DFT results

[r²SCAN, quasi-harmonic to first order] intermetallic Sc5Pd2Ga5 (space group Immm, no. 71): r²SCAN orientation-averaged coefficient of linear thermal expansion at room temperature = 13.1 ×10⁻⁶ K⁻¹, r²SCAN mean coefficient of linear thermal expansion (CLTE) between 300 and 1000 K = 13.8 ×10⁻⁶ K⁻¹, average Grüneisen parameter at room temperature (r2SCAN) = 1.73, r2SCAN thermal pressure coefficient at room temperature = 3.75 MPa/K